Formula  Space group  Case  Functional  Remark  Result
Co(NO)⁻ formation through loss of neutral CO in DEA to gaseous Co(CO)(NO)  -  -  PBE0-D3(BJ)//ωB97X-D3(BJ)  not checked against measurements  thermochemical threshold E_th(0 K) 0.60 eV
Cu 3-atom cluster on dimerized Si(100)-(2×1) carrying a single H on every dimer atom  -  not reacted with the substrate  r2SCAN+rVV10  this method missed its lab check; rests on an intact structure that is metastable against reacting with the surface; the flat form isn't level  energy of the heaped or upright form less the flat-lying form 0.56 eV
gaseous SnH2(SiH3)  -  name: dihydrido(silyl)tin  ωB97M-V without VV10//ωB97X-D3(BJ)  not checked against measurements  α_iso (static, electronic) 11.8 Å^3
hydrogenated amorphous SiC with 42 atomic percent hydrogen (simulated as Si₄₀C₄₄H₆₀)  -  reaction Si-C + H2 → Si-H + H-C of one molecule with one Si-C bond, at one 1.97 Å bond picked for a low transition state, with the attacked Si bonded to 3 C and 1 Si, and the leaving C to 2 H and 2 Si at angles of 103°, 110° and 130° to the bond, with the molecule beside it, before it reacts  r2SCAN+rVV10  the glass is a bond-switching model  attacked-Si Bader charge 2.32 e; Bader charge on the leaving C atom -1.34 e; Bader charge on the attacking H atom of the molecule -0.05 e; net atomic charge of the transferred H from Bader analysis 0.02 e
cyclo[C(CH(CH₃)₂)CHCHC(CH₃)(O)CHCH]_ad → cyclo[C(CH(CH₃)₂)CHCC(CH₃)(O)CHCH]_ad + H_ad on the (101̄5) surface of Ru  -  -  RPBE//rev-vdW-DF2  -  activation energy (E_a) relative to the adsorbed reactant state 1.05 eV
the reaction RhCl2* → RhCl* + Cl* on Si-terminated MnP-type RhSi(011) (axes b < a < c)  -  -  rev-vdW-DF2  this method puts whole depositions too far uphill  reaction energy relative to isolated adsorbed species, without coadsorbate interactions -0.42 eV
Mo₂C  Pbcn, #60  Co diffusion by exchange with a vacancy, substituting for Mo, with an Mo vacancy partner, cell setting a < c < b  RPBE on r2SCAN geometries  not checked against measurements; a lower path may be missing; activation energies built on it missed their lab check  migration barrier E_m (∥ [001]) 2.66 eV; upper limit of the migration energy within the (010) plane 2.79 eV; highest saddle-point energy for solute jumps, relative to the most stable solute–vacancy pair 1.82 eV
otherwise H-covered 4H-SiC(000-1) with bilayer steps  -  reaction SiH3Cl(g) → SiH3* + Cl* (dissociative adsorption) at two neighbouring atoms of a step's edge (bare Si and bare Si), 2.62 nm² cell  HSE06-D3(BJ)//r2SCAN+rVV10  not checked against measurements; a structure isn't fully relaxed; its electronic state is in doubt  energy of the product relative to the separated reactants -3.50 eV
the aqueous cleavage of the Si-Si bond of SiH-Si under the dimer of a nine-atom cage cut from Si(100) and capped with H (a cluster model of silicon) by HF2⁻  -  3 further explicit waters, etchant at 1 mol/L, direct path with no adduct  ωB97M-V/C-PCM//B3LYP-D4  this method missed its lab check; a lower path may exist  Δ‡G at 25 °C (greatest increase from the reactants or any preceding local minimum) 115.7 kJ mol⁻¹; base-10 logarithm of the per-bond Eyring rate in s⁻¹ at 25 °C and an etchant concentration of 1 mol L⁻¹ -7.5
IrH(PF₃)₄(g) + 1/8 (CH₃)₃CNH₂(g) → Ir(s) + 4 PF₃(g) + 1/2 CH₄(g) + 1/8 NH₃(g)  -  -  optB88-vdW//rev-vdW-DF2  this method missed its lab check, putting depositions too far uphill  ΔE_elec of reaction 1.66 eV; reaction Gibbs energy at 200 °C with all gaseous species at partial pressures of 1 bar -1.21 eV; reaction Gibbs energy at 300 °C with all gaseous species at partial pressures of 1 bar -1.75 eV; reaction Gibbs energy at 400 °C with all gaseous species at partial pressures of 1 bar -2.29 eV
hydroxylated wurtzite ZnO(0001), with 5.6 bridging OH per nm²  -  etch step *Zn + *OH + HF(g) → *Zn-F + H2O(g) (HF turning OH into H2O), 1.08 nm^2 surface supercell  r2SCAN+rVV10  not checked against measurements; a higher saddle may lie on the way; the polar slab has an unscreened field; the saddle covers only a later part of the step  activation energy referenced to the starting configuration of the path 0.19 eV; saddle-point energy relative to the separated reactants -1.24 eV; E_a,overall (largest rise from any state to a later one, incl. desorption) 0.98 eV
Co on Pd's site in free-standing monolayer PdSe2 (pentagonal)  -  -  r2SCAN+rVV10  not checked against measurements  formation energy when neutral (from hcp Co and fcc Pd) 0.59 eV
HCO adsorbed on Mo(110) precovered with 5.3 Cl per nm²  -  1.12 nm² cell  rev-vdW-DF2  the layer rearranges into a higher form than its reference, and a lower one may exist  nearest surface Mo distance from adsorbate C 2.14 Å; nearest surface Mo distance from adsorbate O 2.08 Å; adsorbate C–H bond length 1.10 Å; adsorbate C–O bond length 1.40 Å
amorphous InGaZnO₄ with a low mass density of 5.53 g cm⁻³  -  O atom (bonded to 1 In and 2 Ga; 3.46 Å from the defect) at an O vacancy (charge 0; the missing O was bonded to 1 Ga and 2 Zn; nearest metals Ga at 1.4 Å, Zn at 1.8 Å, Ga at 2.9 Å, Zn at 3.1 Å and Ga at 3.8 Å)  LAK on r2SCAN geometries  such values missed their lab check; a learned potential made the glass  ¹⁷O quadrupole coupling constant (C_Q) 5.07 MHz
vapor-phase ligand metathesis of TiI₄ with Al(CH₃)₂Cl giving TiClI₃ and Al(CH₃)₂I  -  -  collision-limit rate theory on CCSD(T)//ωB97X-D3(BJ)  not checked against measurements; no saddle was found, and the real rate may be far lower  log10 of the upper-bound bimolecular rate constant in cm³/(molecule·s) at 100 °C (high-pressure limit) -10.2; log10 of the upper-bound bimolecular rate constant in cm³/(molecule·s) at 200 °C (high-pressure limit) -9.9; log10 of the upper-bound bimolecular rate constant in cm³/(molecule·s) at 300 °C (high-pressure limit) -9.8; log10 of the upper-bound bimolecular rate constant in cm³/(molecule·s) at 400 °C (high-pressure limit) -9.7
hydroxylated monoclinic HfO2(-111), with 2.3 terminal OH and 2.3 bridging OH per nm²  -  N atom (in C6H18HfN3; bonded to 2 C and Hf, and to Hf of the surface; one of 2 alike) of the adsorbed product of the step O-H* + HfCp(NMe2)3 → O-Hf(NMe2)3* + CpH, coverage 0.76 per nm²  r2SCAN on r2SCAN+rVV10 geometries  the product may have lower forms  ground-state QTAIM charge of N -1.32 e; Bader charge on core-ionised N, counting the hole's positive charge -1.21 e; Bader electron gain ΔN of the adsorbate in response to core ionization (overestimates the transferred charge) 0.22; CLS_max − CLS_min for N 1s over like atoms (initial state) 0.17 eV
Ta substituting for Co at the Σ11 (113)[11̄0] symmetric tilt grain boundary in fluorite CoSi₂  -  solute concentration per unit boundary area: 1.07 nm⁻²  r2SCAN + Landauer transport  this method missed its lab check on pure metals' clean boundaries; may not be converged  segregation-induced change in GB specific resistance 0.39 fΩ m²; specific resistance 2.37 fΩ m²; 1 − T̄ (T̄ = mean electron transmission probability) 65.5 %; areal Landauer conductance 0.2762 ×10¹⁵ S/m²
TiN(111) + 1 ML O (next-layer N sites) + 1/3 ML H (on O)  -  reaction O-H* + MoOF4 → O-MoOF3* + HF, cell footprint 0.93 nm², gas pressure set to 10 Pa  transition-state theory on optB88-vdW//r2SCAN+rVV10  r2SCAN+rVV10 missed its lab check on sticking probabilities; crowded by its periodic images; the adsorbed molecule is an ion; with estimated vibrations  log10(r_net / s⁻¹) per site at 150 °C, competing reactions neglected 4.3; log10(r_net / s⁻¹) per site at 250 °C, competing reactions neglected 4.2; log10(r_net / s⁻¹) per site at 350 °C, competing reactions neglected 4.2; log10(r_net / s⁻¹) per site at 450 °C, competing reactions neglected 4.2
unsupported (010) nanosheet comprising 6 cationic layers of orthorhombic Pca21-ZrO₂  -  P ∥ c, 2 HF(ads) per face, 27 Å² cell  HSE06 on r2SCAN+rVV10 geometries  not checked against measurements; sensitive to the arrangement of H; the k-mesh can miss a band edge  IP (surface with the higher vacuum level) 8.09 eV; surface ionization potential on the side where the vacuum level lies lower 7.94 eV; higher-vacuum-level-side electron affinity 2.39 eV; electron affinity of the surface with the lower vacuum level 2.23 eV; calculated bandgap (counting any surface states) 5.70 eV
gaseous SiF3(NCO)  -  name: trifluoro(isocyanato)silane  PBE0-D3(BJ)//ωB97X-D3(BJ)  not checked against measurements  ionization energy without geometry relaxation 12.35 eV; AIE 11.82 eV; adiabatic electron affinity 0.30 eV; E(neutral) − E(anion) at the anion's equilibrium geometry 2.27 eV
TiO₂ termination of the clean tetragonal SrTiO₃(001) surface  -  etch step CH3F(g) → CH3 (on 1 O) + F (on 1 Ti) (CH3F breaking its C-F bond), 1.21 nm^2 surface supercell  r2SCAN+rVV10  not checked against measurements  activation energy from the adsorbed state 1.73 eV; saddle-point energy relative to the separated reactants 1.03 eV; E_b,rev 2.85 eV
CH₂CHC(ads) → CHCHC(ads) + H(ads) on Al-terminated θ-phase CuAl₂(001)  -  -  harmonic transition-state theory on rev-vdW-DF2  this method missed its lab check on barriers  log10 of the forward rate coefficient in s⁻¹ at 200 °C -0.2; log10 of the forward rate coefficient in s⁻¹ at 300 °C 2.1; log10 of the forward rate coefficient in s⁻¹ at 400 °C 3.8; log10(k_rev/s⁻¹) at 300 °C, per site at unit coverages 5.7
the gas-phase dissociative electron attachment e⁻ + GeF4(OMe2) → GeF4⁻ + Me2O  -  -  PBE0-D3(BJ)//ωB97X-D3(BJ)  not checked against measurements  thermochemical threshold E_th(0 K) -1.10 eV
α-Al₂O₃  -  substitutional Ir on the Al site (IrAl), spin state with total moment 3 μB for defect charge +3 and 2 μB for defect charge +2  HSE  -  charge-state transition level (3+/2+) referenced to the VBM 0.23 eV; charge-state transition level (3+/2+) under the CBM 7.88 eV